Calculations on FeRh4Zn3 in Pmmm, no. 47 with DFT-r2SCAN yield a states at the Fermi level of 0.40 per eV per atom.
With DFT-r2SCAN, we obtain for Pt2AgZn6 in C2/m, no. 12 a states at the Fermi level of 0.29 per eV per atom.
With DFT-r2SCAN, we obtain for Lu5Ni19B6 in P6/mmm a states at the Fermi level of 0.47 per eV per atom.
With DFT-r2SCAN, we obtain for Zr12PdZn3 in P4/mmm, no. 123 a states at the Fermi level of 0.95 per eV per atom.
Calculations on ZrPt12In3 in P4/mmm with DFT-r2SCAN yield a states at the Fermi level of 0.64 per eV per atom.
Calculations on Zr4PdZn3 in P4/mmm, no. 123 with DFT-r2SCAN yield a states at the Fermi level of 0.49 per eV per atom.
Calculations on Mn3Pd5Sn2 in R-3m, no. 166 with DFT-r2SCAN yield a states at the Fermi level of 0.41 per eV per atom.
Calculations on Ca10Bi4O3 in I4/mmm, no. 139 with r²SCAN+rVV10 yield a states at the Fermi level of 0.38 per eV per atom.
Calculations on Ti5Ga2Sb2 in Cmce, no. 64 with DFT-r2SCAN yield a states at the Fermi level of 0.67 per eV per atom.
With DFT-r2SCAN, we obtain for Sc2Ni2Si3 in Cmcm, no. 63 a states at the Fermi level of 0.43 per eV per atom.
With DFT-r2SCAN, we obtain for TaV2W3Mo6 in Cmmm, no. 65 a states at the Fermi level of 0.41 per eV per atom.
Calculations on LaFeGeSi in P21/m, no. 11 with DFT-r2SCAN yield a states at the Fermi level of 0.38 per eV per atom.
With DFT-r2SCAN, we obtain for Y2Pt4In3Si in P-4m2, no. 115 a states at the Fermi level of 0.32 per eV per atom.
Calculations on Zr3Pd2In3 in P-62m, no. 189 with DFT-r2SCAN yield a states at the Fermi level of 0.70 per eV per atom.
With DFT-r2SCAN, we obtain for Mg2MnTi2S6 in C2/m, no. 12 a states at the Fermi level of 0.26 per eV per atom.
With DFT-r2SCAN, we obtain for Rh4Pt2Sn2B in I4/mmm, no. 139 a states at the Fermi level of 0.60 per eV per atom.